Simulation summary

beta-Si$_{3}$N$_{4}$ (0001) (clean surface), surface N atom (bonded to N and 2 Si; 0.9 Å below the adsorbate-free surface's top heavy atom) beside adsorbed atomic O, coverage = 0.67/nm2 | r2SCAN on r2SCAN+rVV10 geometries (remark: the surface is metastable, as it has a lower form; a bond of the surface opens) | N Bader charge (ground state): -1.55 e | Bader charge of N with the core hole (hole charge included): -1.27 e
wurtzite AlN in P6$_{3}$mc, Al-site Mo, charge +3, atom: N with 1 Mo at 1.87 Å and 3 Al at 2.02 Å, 1.9 Å from the defect | r2SCAN | net Bader charge on N in the ground state: -1.84 e | Bader charge difference Δq of N (defective minus pristine crystal): 0.56 e